Calculated properties

kotoite-type cadmium orthoborate was studied in hybrid DFT (HSE06), where its optical dielectric constant equals 3.32, its refractive index equals 1.82, its birefringence equals 0.033, its below-gap reflectance equals 0.085 and its electronic polarizability volume equals 13.5 Å³ per formula unit. Within r²SCAN and r²SCAN+rVV10, BaBi2O4 in No. 166 is found to have an optical dielectric constant of 4.65, a lattice contribution to the static dielectric constant of 6.93, a refractive index of 2.16, a birefringence of 0.217, a below-gap reflectance of 0.134 and an electronic polarizability volume of 18.6 Å³ per formula unit. Within hybrid DFT (HSE06), NiRhTaO6 in P42nm is found to have an optical dielectric constant of 10.6, a refractive index of 3.26, a birefringence of 0.079, a below-gap reflectance of 0.282 and an electronic polarizability volume of 17.7 Å³ per formula unit. Within hybrid DFT (HSE06), CaLa2S4 (calcium lanthanum sulfide) in No. 122 is found to have an optical dielectric constant of 6.30, a refractive index of 2.51, a birefringence of 0.011, a below-gap reflectance of 0.185 and an electronic polarizability volume of 25.2 Å³ per formula unit. Measurements on CaLa2S4 (I-43d) find a refractive index of 2.6 (single crystal, long-wavelength electronic limit n_inf, extrapolated). Within DFT (r2SCAN), CaP2S6 in No. 15 is found to have an optical dielectric constant of 5.03, a lattice contribution to the static dielectric constant of 4.47, a refractive index of 2.24, a birefringence of 0.172, a below-gap reflectance of 0.147 and an electronic polarizability volume of 29.4 Å³ per formula unit. Within DFT (r2SCAN), AlCaHSi in No. 156 is found to have an optical dielectric constant of 12.1, a lattice contribution to the static dielectric constant of 8.69, a refractive index of 3.48, a birefringence of 0.283, a below-gap reflectance of 0.306 and an electronic polarizability volume of 13.1 Å³ per formula unit. CaH6KN3 in No. 14 was studied in DFT (r2SCAN), where its optical dielectric constant equals 2.72, its lattice contribution to the static dielectric constant equals 6.29, its refractive index equals 1.65, its birefringence equals 0.113, its below-gap reflectance equals 0.060 and its electronic polarizability volume equals 10.5 Å³ per formula unit. S3SeSn2 in No. 2 was studied in hybrid DFT (HSE06), where its optical dielectric constant equals 6.61, its refractive index equals 2.57, its birefringence equals 0.551, its below-gap reflectance equals 0.193 and its electronic polarizability volume equals 22.6 Å³ per formula unit.